adsorbed CH₃C(O)CHCC on Si-terminated CoSi₂(111) was studied in optB88-vdW//rev-vdW-DF2 (remark: the same calculation in rev-vdW-DF2 missed its lab check; the surface itself rearranges), where its energy of formation from CH₄(g), H₂O(g) and H₂(g) equals 5.55 eV. Al-doped tetragonal (P42/nmc) ZrO₂ with Al on 6.25% of cation sites and compensating vacancies on 1.56% of O sites (+2% biaxial strain relative to the polar phase's (111) plane, lowest-energy orientation for this phase, one Zr₃₀Al₂O₆₃ SQS cell) was studied in DFT (PBEsol) (remark: not checked against measurements; the tetragonal cell is distorted, and is tetragonal only on average), where its tr(ε∞)/3 equals 5.36. Within r2SCAN+rVV10, Al(100) surface is found to have a work function Φ of 4.4 eV. Mn at the Si position in 4H-SiC (P6₃mc) (4H polytype, quasi-cubic (k) Si site, charge -2, 5 unpaired electrons, no free-carrier scattering, 1e20 defects/cm³, 300 K, relaxation-time approximation) was studied in r2SCAN + T-matrix and Boltzmann transport (remark: this method missed its lab check on dopants that give free carriers; the defect's scattering is probably a little low; leaves out scattering by the defect's spin or reorientation), where its phonon frequency at 50% cumulative lattice thermal conductivity equals 2.6 THz and its phonon mean free path at 50% cumulative thermal conductivity equals 1700 nm.